Computed values

Calculations on a monolayer of GeS isostructural with SnS (at +2% strain along the armchair axis with the other axis held, relaxed from a polar start) with r2SCAN+rVV10 (remark: not checked against measurements) yield an armchair 2D stress σ<sub>ac</sub> (positive = tensile) of 0.36 N/m and a stress along the zig-zag direction (2D, positive for tension) of 0.35 N/m.

With optB88-vdW//r2SCAN+rVV10, we obtain for the reaction H2 → H* + H* (with one H going to the surface's N) on bare tetragonal W2N(001), of the β-Mo2N type (1.46 nm² cell) (remark: r2SCAN+rVV10 missed its lab check on barriers; its electronic state is in doubt; the adsorbed molecule has a nearly broken bond; the slab has a lower form) a barrier height measured from the adsorbed state of 1.32 eV.

Calculations on the reaction PH2(tBu) → PH(tBu)* + H* (PH2(tBu) = (tert-butyl)phosphine) on amorphous Al<sub>2</sub>O<sub>3</sub> with 7.2×10¹⁴ OH/cm² (1.11 nm² cell, gas at 10 Pa) with transition-state theory on rev-vdW-DF2//r2SCAN+rVV10 (remark: this method missed its lab check on sticking probabilities; one patch of a glass that a learned potential made; the product can fall back, so it assumes a further step that takes 1 s; the slab has a lower form; with estimated vibrations) yield a base-10 logarithm of the per-site net rate in s⁻¹ at 150 °C, assuming no competing reactions of -28.7, a base-10 logarithm of the per-site net rate in s⁻¹ at 250 °C, assuming no competing reactions of -25.8, a base-10 logarithm of the per-site net rate in s⁻¹ at 350 °C, assuming no competing reactions of -23.8 and a base-10 logarithm of the per-site net rate in s⁻¹ at 450 °C, assuming no competing reactions of -22.3.

Calculations on an O atom (bonded to 2 In and 1 Zn; 3.49 Å from the defect) at an O vacancy (charge +2; the missing O was bonded to 1 In, 1 Ga and 2 Zn; nearest metals In at 2.4 Å, Zn at 2.4 Å, Ga at 2.6 Å, Zn at 3.0 Å and Zn at 3.2 Å) in amorphous InGaZnO<sub>4</sub> cooled from the melt at 270 K/ps with DFT-r2SCAN (remark: such values missed their lab check; a learned potential made the glass) yield a ¹⁷O QCC (C_Q) of 5.89 MHz and a quadrupolar asymmetry parameter η<sub>Q</sub> of 0.19.

With DFT-PBEsol, we obtain for polar orthorhombic (Pca21) ZrO<sub>2</sub> with In on 3.12% of the cation sites and Ta on 3.12% of the cation sites (stress-free, one quasi-random Zr30InTaO64 cell, uniform polarization reversal through the tetragonal structure) (remark: the same calculation in r2SCAN+rVV10 missed its lab check; real films switch at far lower fields) a homogeneous-switching coercive field from the path's steepest slope, forward of 10.5 MV/cm and an intrinsic switching field from the maximum slope of the energy path, backward of 11.2 MV/cm.

Calculations on a surface Ru atom (bonded to 6 Al and 4 Ru, and to 2 Cl of the adsorbate; 0.2 Å above the adsorbate-free surface's top heavy atom) beside reacted GeCl4 (split into ClGe (on Ru) and 3 × Cl (on Al and Ru)) on clean RuAl(110) surface (coverage 1.00 per nm²) with r2SCAN on r2SCAN+rVV10 geometries (remark: other products may be lower) yield a ground-state Bader charge of Ru of -1.17 e and a QTAIM charge of Ru in the presence of the core hole, including the hole's charge of -1.07 e.

With rev-vdW-DF2, we obtain for Rh lattice-matched in-plane to an Ir(111) substrate (remark: the same calculation in r2SCAN+rVV10 missed its lab check on wetting) a formation energy per atom of monolayer 1 relative to the unstrained bulk metal (negative = wetting) of -0.10 eV, a ΔE per atom for adding monolayer 2 from unstrained bulk metal of 0.00 eV, a ΔE per atom for adding monolayer 3 from unstrained bulk metal of 0.01 eV, a Δγ for the first monolayer, bulk-metal reference of -0.24 J m-2, an energy released per atom on forming the first monolayer from free gas-phase atoms (positive if exothermic) of 6.21 eV and an E<sub>buried</sub> − E<sub>overlayer</sub> per film atom, for the first monolayer under the top substrate layer of 0.05 eV.

Calculations on the reaction [C5H13O2Si]* + Ru(tmm)(CO)3 → [C5H13O2Si]Ru(tmm)(CO)2* + CO (Ru(tmm)(CO)3 = tricarbonyl(trimethylenemethane)ruthenium) at a full inhibitor layer of trimethoxy(propyl)silane (bound by Si(nPr)(OMe)3 + H* → SiC5H13O2* + CH4O; 2.3 per nm²), less one molecule per cell, on hydroxylated m-ZrO<sub>2</sub>(-111) with 4.5 bridging OH/nm² (1.33 nm² cell, gas at 10 Pa) with transition-state theory on HSE06-D3(BJ)//r2SCAN+rVV10 (remark: not checked against measurements; from a constrained structure, not a true saddle; the final products' energy is unknown; with estimated vibrations) yield a base-10 logarithm of the per-site net rate in s⁻¹ at 150 °C, assuming no competing reactions of -32.2, a base-10 logarithm of the per-site net rate in s⁻¹ at 250 °C, assuming no competing reactions of -25.4 and a base-10 logarithm of the per-site net rate in s⁻¹ at 350 °C, assuming no competing reactions of -21.2.

Calculations on the gas-phase dissociative electron attachment e⁻ + Mg(NEt2)(OH) → Mg(NEt2)⁻ + OH with PBE0-D3(BJ)//ωB97X-D3(BJ) (remark: not checked against measurements) yield a thermochemical threshold E<sub>th</sub>(0 K) of 3.47 eV.

Calculations on the Si-terminated PtSi(011) slab with Cu substituted at one Si site 1.9 Å below the surface (axes b < a < c) with rev-vdW-DF2 (remark: this method missed its lab check on pure metals) yield a Cu-for-Si substitution energy vs. solid copper and silicon of 0.96 eV and an impurity segregation energy, E(this site) − E(same site type 5.1 Å deep) of 0.41 eV.

With HSE06 (partly with r2SCAN force constants) + T-matrix, we obtain for Fe replacing Ge (Fe<sub>Ge</sub>) in zinc-blende GeSi (F-43m, No. 216) (ordered model, charge -1, 1 unpaired electron) (remark: not checked against measurements; leaves out scattering by the defect's spin or reorientation; rough, as its electronic state depends on the k-points; the real, disordered material conducts heat much less well) a phonon-scattering resonance frequency f<sub>res</sub> of 1.4 THz.

With DFT-PBEsol, we obtain for vacancy-compensated N-doped Hf<sub>0.5</sub>Zr<sub>0.5</sub>O<sub>2</sub> (monoclinic, P21/c) with 6.25% N on anion sites and 3.12% vacancies on O sites (stress-free, one quasi-random Hf16Zr16O58N4 cell) (remark: not checked against measurements) a pseudocubic lattice parameter, shortest axis of 5.134 angstrom, a second-longest pseudocubic lattice parameter of 5.185 angstrom and a longest pseudocubic lattice constant of 5.300 angstrom.

Calculations on monoclinic (P21/c) HfO2 with Pb on 3.12% of the cation sites and compensating vacancies on 1.56% of the O sites (stress-free, one quasi-random Hf31PbO63 cell) with r2SCAN+rVV10 (remark: not checked against measurements) yield a pseudocubic lattice parameter, shortest axis of 5.081 angstrom, a second-longest pseudocubic lattice parameter of 5.204 angstrom and a longest pseudocubic lattice constant of 5.256 angstrom.

Calculations on gaseous Ir(acac)2⁺ (cation of: bis(acetylacetonato)iridium) with ωB97M-V//ωB97X-D3(BJ) yield a 2S+1 (ground state) of 3.

Calculations on a (110) superlattice of rutile TiO2 and SiO2 (1 and 3 cation planes in turn, stress-free, space group Pmc21, the ideal rutile cell's axes a ≤ b, single domain at 0 K and fixed strain) with DFT (LDA) (remark: the same calculation in r2SCAN+rVV10 missed its lab check; undoped rutile TiO2 comes out much too soft) yield an orientationally averaged static dielectric constant of 18.5, a static dielectric constant along the stacking direction of 16.2, a static dielectric constant along a of 17.4, a zero-frequency dielectric constant for E ∥ b of 17.4 and a static k value in the c direction of 20.7.

With PBEsol (partly with r2SCAN force constants) + T-matrix and Boltzmann transport, we obtain for As replacing Mg (As<sub>Mg</sub>) in MgO (magnesium monoxide) (charge +1, no free-carrier scattering, 1e20 defects/cm³) (remark: the same calculation in r2SCAN missed its lab check on dopants that give free carriers; the defect's scattering is probably a little low) a phonon thermal conductivity k<sub>ph</sub> at 300 K for a Casimir length of 20 nm of 17.0 W/mK, a phonon thermal conductivity k<sub>ph</sub> at 300 K for a Casimir length of 100 nm of 26.3 W/mK and a phonon thermal conductivity k<sub>ph</sub> at 300 K for a Casimir length of 1000 nm of 34.8 W/mK.

With DFT-r2SCAN, we obtain for H_i defect in amorphous In-Ga oxide, cation ratio In:Ga = 3:1 (mean over samples) (remark: a learned potential made the glass; the activation energy is too high, to judge by measurements) a long-range migration barrier from the lowest-energy site, charge state +1 of 1.31 eV.

With LAK ΔSCF on r2SCAN geometries, we obtain for an O atom (neighbours In at 2.10 Å (which has 5 O), In at 2.17 Å (6 O), In at 2.18 Å (4 O), In at 2.42 Å (6 O); 2.59 Å from the defect) at interstitial H (charge -1; as H on metal; nearest metals In at 1.9 Å, In at 2.0 Å, Ga at 2.8 Å, In at 3.0 Å and In at 3.1 Å) in amorphous indium gallium zinc oxide with an atomic ratio of In:Ga:Zn = 4:1:1 (remark: not checked against measurements; a learned potential made the glass; usually not the lowest form at this charge; without the cell's charged background, about 0.2 eV higher per unit of positive charge) a ΔBE(O 1s) relative to the O mean in the defect-free film of -0.60 eV.

Calculations on the H-elimination step SiH<sub>2</sub>N(C(CH<sub>3</sub>)(NCH<sub>3</sub>))(CH<sub>3</sub>)(ad) → SiHN(C(CH<sub>3</sub>)(NCH<sub>3</sub>))(CH<sub>3</sub>)(ad) + H(ad) on the Co/Si termination of CoSi(100) with rev-vdW-DF2 yield a d(Si–H) at the transition state for the bond being cleaved of 2.39 angstrom, a modulus of the imaginary harmonic frequency of the transition structure on a rigid slab of 251 cm^-1, a net Bader charge of the adsorbate at the transition state of -0.35 e and a ZPE(TS) − ZPE(reactant state) of -0.08 eV.

Calculations on tetragonal (P42/nmc) Hf0.5Zr0.5O2 with Er on 6.25% of the cation sites and compensating vacancies on 1.56% of the O sites (clamped to the polar phase's (111) plane at +2% biaxial strain, in its own lowest orientation, one quasi-random Hf15Zr15Er2O63 cell) with r2SCAN+rVV10 (remark: the tetragonal cell is distorted, and is tetragonal only on average) yield a mean Born charge of erbium of 3.95 e, a mean Born charge of hafnium of 5.18 e, a mean Born charge of zirconium of 5.32 e and a mean Born charge of oxygen of -2.63 e.

With ωB97M-V//ωB97X-D3(BJ), we obtain for gaseous AlH(OiPr) (name: hydrido(isopropoxo)aluminium) an aluminum 3p content of the orbital vacated by vertical electron removal of 36 %, an aluminum 3s content of the orbital vacated by vertical electron removal of 34 %, a hydrogen 1s content of the orbital vacated by vertical electron removal of 14 %, an oxygen 2p content of the orbital vacated by vertical electron removal of 9 %, a fraction of the vertically ionized orbital outside the occupied free-atom shells of 7 % and an rms radius of the orbital vacated by ionization without geometry relaxation of 1.8 angstrom.

Calculations on a Cl atom (bonded to Si of the surface) of reacted MoCl5 (split into Cl4Mo (on Ni and Si) and Cl (on Si)) on bare NiSi (010) substrate (Pnma axes, b < a, c) (coverage 0.89 per nm²) with r2SCAN+rVV10 (remark: the thin slab distorts; the surface is metastable, as it has a lower form; other products may be lower) yield a length of the Cl-Si bond to the substrate of 2.08 angstrom and a z coordinate relative to the highest non-hydrogen atom of the slab without adsorbate of 2.1 angstrom.

Calculations on the reaction SiH3(g) + H* → SiH4(g) (abstraction by a radical) at a surface Si atom on H-covered Si(001)-2×1 (2.36 nm² cell) with r2SCAN+rVV10 yield a ΔE<sub>ZPE</sub> of the intrinsic activation barrier (adsorbed state → TS) of -0.05 eV, a ZPE(TS) − ZPE(separated reactants) of -0.01 eV, a zero-point vibrational contribution to ΔE<sub>ads</sub> in the pre-reaction state of 0.04 eV and a ΔE<sub>ZPE</sub> of the overall reaction, from separated reactants to separated products of 0.06 eV.

With r2SCAN with a full core hole, we obtain for an O atom (neighbours Zn at 1.93 Å (which has 4 O), Zn at 2.01 Å (4 O), Zn at 2.03 Å (4 O), In at 2.11 Å (5 O)) in amorphous indium gallium zinc oxide with an atomic ratio of In:Ga:Zn = 1:1:2 (defect-free, quenched sample 2, 1 eV broadening, energy scale calibrated to ZnO's measured peak) (remark: such values missed their lab check; a learned potential made the glass) a photon energy at which the O K-edge absorption cross section first reaches 0.25 Mb of 532.23 eV, an E<sub>centroid</sub> (O K-edge XAS, 528–548 eV) of 538.55 eV, a X-ray absorption peak energy E<sub>p</sub> (O K edge, 1st of 4 peaks) of 534.4 eV, a position of the 2nd of 4 oxygen K-edge absorption peaks of 537.5 eV, a hν at O K-edge XAS peak 3 of 4 of 543.2 eV and an E<sub>peak</sub> (O K-edge XAS, peak 4 of 4) of 545.0 eV.

Calculations on the ligand transfer F* + AlCl(CH3)2 → CH3* + AlFCl(CH3), which hands CH3 to a top Ga atom (originally bonded to 3 F and 2 O) on fluorinated β-Ga<sub>2</sub>O<sub>3</sub>(010) with 11.6 F/nm² (1.37 nm² cell) with rev-vdW-DF2//r2SCAN+rVV10 (remark: not checked against measurements; the surface is metastable, as it has a lower form) yield an adsorption energy before reaction (negative if bound) of -1.78 eV, a reaction energy from the separated reactants to the separated products of -1.17 eV, an E(adsorbed products) − E(separated reactants) of -2.45 eV and a ΔE<sub>des</sub> of the gaseous product of 1.28 eV.

Calculations on C-for-O substitution in a freestanding monolayer of SnO with dielectric-dependent range-separated hybrid r2SCAN (remark: a further charge may be stable) yield a charge state with the lowest formation energy at midgap E<sub>F</sub> of -1 e, a highest stable charge state of 2 e and a lowest thermodynamically stable charge state of -2 e.

Calculations on the initial uptake of bis(ethylcyclopentadienyl)ruthenium after the inhibitor N,N-dimethylaniline (100 Pa; a layer with a one-molecule gap in each cell wherever it stays) on bare Ru(0001) vs. amorphous Si<sub>3</sub>N<sub>4</sub> (4.3 nm⁻² NH<sub>2</sub>, 4.3 nm⁻² NH) (precursor at 10 Pa) with transition-state theory on r2SCAN+rVV10 (no better than guessing on published processes) (remark: this method missed its lab check on sticking probabilities; first steps on ideal surfaces, not a film's selectivity; one patch of a glass that a learned potential made; the slab has a lower form; this approach missed its lab check on selectivity; uptake on Ru(0001) is rough; uptake on Si3N4 is rough) yield a lg of the substrate-to-substrate uptake rate ratio, Ru(0001) divided by Si<sub>3</sub>N<sub>4</sub>, T = 150 °C of 24.2, a lg of the substrate-to-substrate uptake rate ratio, Ru(0001) divided by Si<sub>3</sub>N<sub>4</sub>, T = 250 °C of 20.6 and a lg of the substrate-to-substrate uptake rate ratio, Ru(0001) divided by Si<sub>3</sub>N<sub>4</sub>, T = 350 °C of 18.1.

With r2SCAN molecular dynamics, we obtain for one impact of a neutral 25 eV Ar atom on structurally rearranged model of a-Si<sub>3</sub>N<sub>4</sub> with F and NH species (incident along the normal, aimed at a point 0.1 Å from the middle of the widest gap between the top atoms, on a line that passes 0.24 Å from H 1.7 Å below the top and 0.37 Å from N 2.5 Å below the top, slab at 0 K, depths below the host's highest atom, negative above it) (remark: the total energy wasn't well conserved; one trajectory, not a mean; a learned potential made the glass) a potential energy change at 264.9 fs of 5.05 eV.

Calculations on MeOH adsorbed on bare hexagonal La2O3(0001) (coverage 0.83 per nm², intact) with HSE06-D3//r2SCAN+rVV10 (remark: at best metastable, as a reacted form is lower in r2SCAN+rVV10) yield an adsorption energy, defined as E(adsorbate/surface) − E(surface) − E(free adsorbate) of -0.84 eV.

With rev-vdW-DF2, we obtain for CHNH/t-WSi<sub>2</sub>(112) (Si-terminated) (remark: this method missed its lab check) a ΔE<sub>form</sub> with CH<sub>4</sub>, NH<sub>3</sub> and H<sub>2</sub> gases as the energy reference of 1.36 eV.

Calculations on single hafnium adatom on suspended monolayer HfS<sub>2</sub> (1T polytype) without defects (at the transition state for passing through) with r2SCAN+rVV10 (remark: the spin state depends on the k-mesh) yield a site-projected moment of Hf (Hirshfeld scheme) of 0.17 μ_B and a net magnetic moment (spin) of 2 μ_B.

Calculations on the gas-phase ligand exchange TiBr4 + AlCl3 → TiBr3Cl + AlBrCl2 with collision-limit rate theory on PBE0-D3(BJ)//ωB97X-D3(BJ) (remark: not checked against measurements; no saddle was found, and the real rate may be far lower) yield an upper limit to log₁₀ k at 100 °C (high-pressure limit, k in cm³ molecule⁻¹ s⁻¹) of -9.7, an upper limit to log₁₀ k at 200 °C (high-pressure limit, k in cm³ molecule⁻¹ s⁻¹) of -9.6, an upper limit to log₁₀ k at 300 °C (high-pressure limit, k in cm³ molecule⁻¹ s⁻¹) of -9.6 and an upper limit to log₁₀ k at 400 °C (high-pressure limit, k in cm³ molecule⁻¹ s⁻¹) of -9.6.